Calculated properties

compound; space group; case; method; remark; result
orthorhombic HfScCoNi intermetallic; No. 38; -; r2SCAN+rVV10; -; formation enthalpy -0.31 eV/atom
rhombohedral BaRhZn2 intermetallic; No. 166; -; r2SCAN+SOC; -; electronic DOS in a window of about ±0.2 eV centered on the Fermi energy 0.510 states/eV per atom
SrAuGa3; I4mm; on the lattice of SrNiGa3; HSE; -; computed E_gap 0.00 eV
tetragonal Zn2GeSiSb4; No. 121; -; HSE; -; electronic DOS in a window of about ±0.2 eV centered on the Fermi energy 0.030 states/eV per atom
orthorhombic ZnCdTe2 (zinc cadmium telluride); No. 31; -; r²SCAN; -; mean nearest-neighbour (NN) distance of cadmium for a coordination number of 4 2.829 Å
tetragonal CuCd2GaS4 (copper cadmium gallium sulfide); No. 82; -; GGA-PBEsol; doubtful; εs 11.1
tetragonal Ga3CuAs2Se2; No. 115; -; GGA-PBEsol; without LO-TO splitting; maximum zone-center phonon frequency (no LO-TO splitting) 271 cm^-1
trigonal TiWVC3 (titanium tungsten vanadium carbide); No. 156; +0.5% biaxial strain in the (10-10) plane; r²SCAN; -; "lattice constant c 7.464 Å; theoretical density 8.944 g/cm3; average nearest-neighbour interatomic distance 2.131 Å; min. W–1NN distance 2.160 Å; longest W–neighbour distance in the first coordination sphere 2.169 Å; strain component in the direction normal to (10-10) -0.288 %"
LaZnSi; P63/mmc; -; GGA-PBEsol; -; "unit cell dimension a 4.172 Å; lattice constant c 8.645 Å; theoretical density 5.920 g/cm3; average nearest-neighbour interatomic distance 2.685 Å"
rhombohedral MgZn4S5 (magnesium zinc sulfide); No. 160; -; PET-OMAD-S (machine-learned potential); without LO-TO splitting; maximum zone-center phonon frequency (no LO-TO splitting) 403 cm^-1
tetragonal Zn4MgTe4Se; No. 82; -; r²SCAN; -; effective mass of electrons 0.13 m_0
zinc-blende manganese mononitride; -; -; LDA; -; "electronic DOS in a window of about ±0.2 eV centered on the Fermi energy 0.522 states/eV per atom; mean magnitude of the group velocity on the Fermi surface 1.469 10⁵ m/s"